Simulation summary

| Crystal | Symmetry | Functional | Remark | Hole effective mass (harmonic mean over directions) [m_0] |
|---|---|---|---|---|
| Sc2CS | P3m1 | DFT (r2SCAN) | doubtful | 1.457 |